Calculated properties

[LAK on r2SCAN geometries] indium gallium oxide (amorphous, 3 In per 1 Ga), In atom (bonded to 5 O; to 6 O without the defect; 2.67 Å from the defect) at an O vacancy (charge +2; the missing O was bonded to 3 In and 1 Ga; nearest metals Ga at 2.0 Å, In at 2.3 Å, In at 2.7 Å, In at 2.8 Å and In at 3.1 Å) (remark: such values missed their lab check, which had only other elements; a learned potential made the glass): indium-115 quadrupolar coupling C_Q = 312 MHz